First-principles data

When an In atom (with a share of the trapped electrons; neighbours O at 2.10, 2.31 and 2.43 Å; nearest metal Zn at 2.64 Å; 2.85 Å from the defect) at interstitial H (charge -1; as a hydroxyl; nearest metals Ga at 2.3 Å, Ga at 2.5 Å, Zn at 2.8 Å, In at 2.9 Å and In at 3.0 Å) in amorphous InGaZnO₄ is calculated with DFT-r2SCAN (remark: a learned potential made the glass; it may ionize in a larger cell; metals trap two of the electrons, and in HSE06 such forms are almost never as stable as charge +1; includes a lasting rearrangement of the glass), the excess s-electron population in the atomic sphere over that of the same atom in the absence of the defect is 0.30.
When a Ga atom (with a share of the trapped electrons; neighbours O at 1.86, 1.89 and 1.97 Å; nearest metal Zn at 2.35 Å; 3.22 Å from the defect) at an O vacancy holding one H (charge -1; as H on metal; the missing O was bonded to 2 Ga and 1 Zn; nearest metals Zn at 1.6 Å, Ga at 1.8 Å, Zn at 3.0 Å, Ga at 3.2 Å and Zn at 3.3 Å) in Ga-Zn-O in the amorphous phase (Ga:Zn at. ratio 1:2) is calculated with DFT-r2SCAN (remark: a learned potential made the glass; metals trap two of the electrons, and in HSE06 such forms are almost never as stable as charge +1), the excess s-electron population in the atomic sphere over that of the same atom in the absence of the defect is 0.13.